crystal, case, method, remark, result
CH₂CHCHCH₂ adsorbed on Rh(100), slab cell with a surface area of 1.16 nm², RPBE//rev-vdW-DF2, "at best metastable in rev-vdW-DF2; a forced packing, past saturation", "E_ads per adsorbate at 4.3 nm⁻² (average, negative = bound) 0.09 eV"
CH₃ adlayer on the Al-terminated NiAl(100) surface, slab cell with a surface area of 1.0 nm², optB88-vdW//rev-vdW-DF2, not checked against measurements, "E_ads per adsorbate at 11.0 nm⁻² (average, negative = bound) -2.08 eV"
layer of adsorbed NO on Al-terminated D0₂₃-ZrAl₃(110), slab cell with a surface area of 1.47 nm², r2SCAN+rVV10//rev-vdW-DF2, not checked against measurements; the surface itself rearranges; at best metastable in rev-vdW-DF2; lies above a mixture of thinner and denser layers in rev-vdW-DF2, "E_ads per adsorbate at 6.8 nm⁻² (average, negative = bound) -2.59 eV"
an adlayer of NO on Al/Cu-terminated η2-CuAl(001) (axes b < c < a), 1.23 nm² cell, rev-vdW-DF2, not checked against measurements; the surface itself rearranges, "E_ads per adsorbate at 4.1 nm⁻² (average, negative = bound) -2.66 eV"